Computed values

GeTi2O6 in C2, (001) surface, 11.9 Å film; DFT-PBE; computed lowest direct bandgap: 3.373 eV
Be3SSe2TeZn in Cm, No. 8, (010) surface plane, slab thickness = 15.2 Å; DFT-PBEsol; electron affinity (EA): 4.1 eV
half-Heusler TiPtGe in F-43m, (110) surface, 10.4 Å film; WC; E_vac − E_VBM: 4.3 eV
NbS4Se2W2 in Cm, No. 8, freestanding sheet, layer count 2; PBE+D3(BJ); mean distance to the closest neighbouring atom: 2.443 Å; geometric thickness (center to center of the outermost atoms): 9.347 Å; average spacing between neighboring layers: 6.038 Å
PbSeSn2Te2 in P3m1, No. 156, (11-20) surface plane, slab thickness = 8.8 Å; rSCAN (remark: doubtful: it includes the strain energy of another functional's geometry); surface energy σ: 0.2 J m-2
NbP2Ta in Cm, No. 8, neutral Ta_i defect, 24-atom simulation cell, with respect to the elemental phases; DFT (r2SCAN); defect formation energy: 6.7 eV
Br2CdCl2Zn in Cm, No. 8; PBE+D3(BJ); volume per atom: 25 Å3/atom
AgLi2Sn2 in I4_1/amd, No. 141, (001) surface plane, slab thickness = 14.9 Å; DFT-PBEsol; mean distance to the closest neighbouring atom: 2.728 Å; film thickness (nucleus to nucleus): 13.08 Å; shortest interatomic contact: 2.693 Å
Fe2Ni in Cmme, No. 67, (110) surface plane, slab thickness = 3.5 Å; DFT (r2SCAN) (remark: doubtful: the cell's symmetry or starting geometry may have kept it from a lower structure); electron work function: 4.1 eV
Al4As3P in P-43m, No. 215; HSE06@PBE; computed band-gap energy: 2.0 eV
Pb4Se5Sn in I4/mmm, No. 139; PET-OMat-S (machine-learned potential); C44: 12.50 GPa; isotropic Poisson ratio (VRH): 0.277; aggregate compressional wave velocity V_P: 3.108 km/s; aggregate shear-wave velocity V_S: 1.725 km/s; θ_D from elastic constants: 184.9 K
GaIn3S4Se2 in P1, No. 1; DFT (LDA); excess enthalpy over a mechanical mixture of R3 In3GaS6 and R3 In3GaSe6: 8.955 meV per atom